With LAK on r2SCAN geometries, we obtain for an O atom (bonded to 2 In and 1 Zn; 2.82 Å from the defect) at interstitial H (charge -1; as H on metal; nearest metals Zn at 1.8 Å, In at 2.0 Å, Ga at 2.8 Å, Ga at 3.1 Å and In at 3.2 Å) in non-crystalline InGaZnO4 (remark: such values missed their lab check; a learned potential made the glass; usually not the lowest form at this charge) a C_Q (e²qQ/h) of ¹⁷O of -2.88 MHz.